DFT results

At the rev-vdW-DF2 level, the reaction Ti(CH3CH(CH3)O)4* → Ti(CH3CH(CH3)O)3* + CH3CH(CH3)O* on N/Ti-terminated TiN(100) shows a length of the breaking Ti-O bond in the transition state of 3.66 Å, an abs(ν_imag) at the TS, rigid slab of 49 cm^-1, a net Bader charge of the adsorbate at the transition state of -0.93 e and a ΔZPE‡ (forward) of -0.05 eV.